{"compound": "interstitial H defect in the near-interface region of a HfO2/SiO2/Si0.75Ge0.25(001) stack with the Si0.75Ge0.25 strained to match Si", "system": "1.0 Å into the Si0.75Ge0.25 from interface 1, the upper (001) face of Si0.75Ge0.25 against SiO2, bonded to 2 Si at charge +1, bonded to 1 Si at charge -1, Fermi level at the VBM of Si0.75Ge0.25, against H2 molecules", "method": "HSE06", "remark": "one site in one model; probably a metastable form; not checked against measurements", "formation energy (charge 0) [eV]": 1.65}
{"compound": "Ta(HCl)NCl4 adsorbed on the nitrogen-terminated (10-11) face of epsilon-phase TaN", "method": "r2SCAN+rVV10//rev-vdW-DF2", "remark": "the same calculation in rev-vdW-DF2 missed its lab check; some starts fell apart, so it may be short-lived", "formation energy (against Ta(s), HCl(g), NH3(g) and H2(g)) [eV]": -7.97}
{"compound": "O interstitial in 1:1:2 (In:Ga:Zn) amorphous In-Ga-Zn oxide", "system": "at a site where it rests at charge 0 as a peroxide ion, with O bonded to Zn at 1.98 Å, In at 2.30 Å, In at 2.33 Å, and O bonded to Zn at 2.05 Å, Zn at 2.30 Å, Fermi level at the conduction band minimum, against ½O2", "method": "HSE06", "remark": "a learned potential made the glass; not checked against measurements, and a related check on crystals missed; a single hole may be bound too weakly; one site in one model", "formation energy (charge -1) [eV]": -0.12}
{"compound": "CH3C* on Cu(111)", "method": "r2SCAN+rVV10//rev-vdW-DF2", "remark": "the same calculation in rev-vdW-DF2 missed its lab check", "formation energy (against CH4(g) and H2(g)) [eV]": 2.94}
{"compound": "cyclo[CCH(O)CHCHCH] adsorbed on Rh(211)", "method": "optB88-vdW//rev-vdW-DF2", "remark": "the same calculation in rev-vdW-DF2 missed its lab check", "formation energy (against H2O(g), CH4(g) and H2(g)) [eV]": 5.13}
{"compound": "Si adatom on the Mo(110) surface with an initial Si areal density of 14.3 nm⁻²", "system": "1.12 nm² of surface per periodic cell", "method": "r2SCAN+rVV10//rev-vdW-DF2", "remark": "the same calculation in rev-vdW-DF2 missed its lab check on clean surfaces; the surface itself rearranges; the layer rearranges into a higher form than its reference, and a lower one may exist", "formation energy (against SiH4(g) and H2(g)) [eV]": -0.24, "change in adsorption energy from the clean surface (positive if weaker) [eV]": 0.96}
{"compound": "AlH2(N(CH3)3) on Al3Ta(110) terminated by aluminum", "method": "r2SCAN+rVV10//rev-vdW-DF2", "remark": "the same calculation in rev-vdW-DF2 missed its lab check", "formation energy (against Al(s), CH4(g), NH3(g) and H2(g)) [eV]": 1.40}
{"compound": "surface-bound CH3C(CH)OH on silicon-terminated CoSi2(111)", "method": "r2SCAN+rVV10//rev-vdW-DF2", "remark": "the same calculation in rev-vdW-DF2 missed its lab check", "formation energy (against CH4(g), H2O(g) and H2(g)) [eV]": 2.83}
{"compound": "substitutional F at the O site in a-InGaZnO with In:Ga:Zn = 1:4:1", "system": "at an O site with original Ga–O bond lengths of 1.83, 1.87 and 1.97 Å, E_F at the CBM, referenced to ½F2 and ½O2", "method": "r2SCAN", "remark": "a learned potential made the glass; not checked against measurements; one site in one model; the ion has left its site, so it's more like an interstitial near a neutral vacancy", "formation energy (charge -1) [eV]": 0.92}
{"compound": "one F atom replacing one O atom in a-Ga2O3", "system": "at an O site with original Ga–O bond lengths of 1.85, 1.85 and 1.96 Å, E_F at the CBM, referenced to ½F2 and ½O2", "method": "DD-PBE0", "remark": "a learned potential made the glass; not checked against measurements; one site in one model; the ion has left its site, so it's more like an interstitial near a neutral vacancy", "formation energy (charge -1) [eV]": -0.99}
{"compound": "F occupying the oxygen site in a-InGaZnO4 cooled from the melt at 270 K/ps", "system": "site mean, E_F set to the CBM, μ values = ½E(F2) and ½E(O2)", "method": "HSE06", "remark": "a learned potential made the glass; not checked against measurements; some of its traps are shallow in r2SCAN, and may ionise in a larger cell", "formation energy (charge -1) [eV]": 0.45}
{"compound": "cyclo[CH(SiI)CHCHCHCH] adsorbed on Si-terminated TiSi(210) (axes b < c < a)", "method": "rev-vdW-DF2", "remark": "this method missed its lab check", "formation energy (against HI(g), SiH4(g), CH4(g) and H2(g)) [eV]": 3.48}
{"compound": "interstitial molecular H2 in amorphous indium zinc oxide (In:Zn = 1:5)", "system": "relative to H2 in the gas phase, Fermi level at the CBM, averaged over positions next to voids", "method": "HSE06", "remark": "a learned potential made the glass; not checked against measurements", "formation energy (charge 0, where H2 stays whole) [eV]": 0.54}
{"compound": "substitutional F at the O site in a-InGaZnO with In:Ga:Zn = 2:2:1", "system": "O site initially coordinated by four In (2.10, 2.11, 2.16, 2.65 Å), Fermi level at the CBM, chemical potentials from ½F2 and ½O2", "method": "HISS", "remark": "a learned potential made the glass; not checked against measurements; one site in one model; includes a lasting rearrangement of the glass", "formation energy (charge +1) [eV]": -0.42, "formation energy (charge -1) [eV]": -0.18}
{"compound": "an interstitial O2 molecule in amorphous In-Zn oxide (In:Zn = 5:1)", "system": "at a site beside a void where it rests at charge 0 as a triplet O2 molecule, with O bonded to In at 2.64 Å, and O bonded to In at 2.47 Å, Fermi level at the conduction band minimum, against O2 gas", "method": "r2SCAN", "remark": "a learned potential made the glass; not checked against measurements, and a related check on crystals missed; without dispersion; one site in one model; includes a lasting rearrangement of the glass", "formation energy (charge -2) [eV]": 0.29}
{"compound": "Al(N(CH3)2)Cl on the Al/Ir-terminated IrAl(110) surface", "method": "rev-vdW-DF2", "remark": "this method missed its lab check", "formation energy (against Al(s), CH4(g), NH3(g), HCl(g) and H2(g)) [eV]": -2.08}